DFT results

When the gas-phase reaction Li(OiPr) → Li(OH) + propene is calculated with r2SCAN-D4//PBE0-D3(BJ) (remark: not checked against measurements), the heat of reaction at 298 K (ΔH, negative if exothermic) is 69.7 kJ mol⁻¹.